First-principles data

formula & symmetry & method & result & experiment \\
\hline
trigonal TlAgZrCl6 & P-31c & r2SCAN+rVV10 & mean Bader basin volume (Tl) 32.2 Å³; mean Bader basin volume (Ag) 19.8 Å³; mean Bader basin volume (Zr) 11.7 Å³; mean Bader basin volume (Cl) 32.2 Å³ & - \\
hexagonal MnZn3 & P6_3/mmc & DFT (r2SCAN) & site moments (Mn) 3.75 μB; site moments (Zn) -0.05 μB & MnZn3 (α): ordered moment 2.5 μB (for Mn, neutron diffraction) \\
orthorhombic Sc6SnS4 & Cmcm & DFT (r2SCAN) & resistivity times mean free path along worst axis 40.6 ×10⁻¹⁶ Ω m² & - \\
monoclinic Sc2PdGe2 & C2/m & DFT (r2SCAN) & resistivity times mean free path along worst axis 31.8 ×10⁻¹⁶ Ω m²; spin polarisation of current 5 % & - \\
Zr2TiAuC & P4/mmm & DFT (r2SCAN) & wavelength (dip in reflectance) 610 nm; reflectance (dip in reflectance) 47 % & - \\
AuAlS2 & Cmme & r2SCAN+rVV10 & electron effective mass 0.41 electron masses & - \\
rhombohedral Ti3Ta3Sb2 & R32 & DFT (r2SCAN) & quadrupole coupling size (Ta) 445 MHz; highest NQR line (Ta) 94.4 MHz; field gradient Vzz (Sb) 0.73 ×10²¹ V/m²; field gradient's asymmetry (Sb) 0.00; quadrupole coupling size (Sb) 9.61 MHz; highest NQR line (Sb) 2.88 MHz & - \\
orthorhombic Rb2B2P2S9 & Pmn2_1 & r2SCAN+rVV10 & formation energy -0.7 eV per atom & - \\